First-principles data

DyAlO3 (space group Pnma) by r²SCAN+rVV10 -> electron band mass 1.72 mₑ
Al$_4$Ge$_3$O$_{12}$ (space group C2/m, #12) by HSE06 with spin-orbit coupling where it matters, over all directions -> electron band mass 0.38 mₑ
CaMg$_7$Ni$_2$O$_{10}$ (space group C2/m, #12) by r²SCAN, without spin-orbit coupling, over all directions -> electron band mass 2.87 mₑ
Al$_2$N$_4$SiZn (space group Pc, #7) by HSE06 with spin-orbit coupling where it matters -> electron band mass 0.34 mₑ